1. Rh4Zn3As (Im-3m): r²SCAN modulus of rigidity 84 GPa, Young's modulus (Y) 221 GPa